[DFT-PBEsol] LiTaO3 (R-3c), +4.5% biaxial strain in the (0001) plane: harmonic mean of the directional hole effective masses = 2.083 m_0, average in-plane stress (tensile positive) = 10.16 GPa
[DFT-PBEsol] W3MoO12 (P4): V/N = 13.5 Å3/atom
[PBE+D3(BJ)] trigonal TiPtS₂Se₂ (No. 156): V/N = 20.0 Å3/atom
[DFT-PBE] HfTiN2 (Pmmn): V/N = 10.8 Å3/atom
[TPSS] monoclinic ZrTi₂N₃ (No. 12), +1.2% biaxial strain parallel to (010): mean density of states in a window of roughly ±0.4 eV centred on EF = 0.407 states/eV per atom
[rev-vdW-DF2] SiBiI (P3m1): V/N = 30.3 Å3/atom
[HSE06@PBE] alpha-GeTe (R3m), +3% biaxial strain in the (0001) plane, other dimensions held: calculated band-gap energy = 0.87 eV; vs expt.: unstrained GeTe (R3m): optical gap 0.8 eV (crystalline, approximate absorption edge, probably Burstein-shifted above the true gap)
[SevenNet-l3i5+D3(BJ) (machine-learned potential)] In4GeO8 (C2/m): minimum optical phonon frequency ω_min at the Γ point (imaginary modes negative) = 44.87 cm⁻¹
[PET-OMat-S (machine-learned potential)] defect chalcopyrite zinc selenogallate, +2% biaxial strain parallel to (001): V/N = 25.7 Å3/atom
[DFT-PBEsol] monoclinic YScN₂ (No. 8): ρ = 5.270 g/cm³, avg. NN distance rNN = 2.287 Å, unit-cell edge length a = 11.45 Å, cell length b = 6.614 Å, c = 5.718 Å, lattice angle β of the conventional cell = 109.5 °
[MACE-MPA-0 (machine-learned potential)] PdSn (Pnma), -0.5% biaxial strain in the (010) plane: strain energy Es = 0.145 meV/atom, average in-plane stress (tensile positive) = -0.235 GPa
[DFT-PBEsol] spinel MnRh₂O₄, -2.4% biaxial strain parallel to (001): magnetization M = 0.00 Bohr magnetons per atom